Simulation summary

Formula, Space group, System, Method, Shear modulus (VRH average) [GPa], Young's modulus E in the Hill approximation [GPa], ν (Hill average), Polycrystalline longitudinal elastic wave velocity v_l [km s⁻¹], "Speed of sound (shear waves, polycrystal) [km s⁻¹]", θ_D^el [K]
ordered Pt3Al0.5Ga0.5, Fm-3m, superlattice with a 1 + 1 repeat, PET-MAD-S 1.6 (machine-learned potential), 79.17, 211.5, 0.336, 4.255, 2.115, 287.4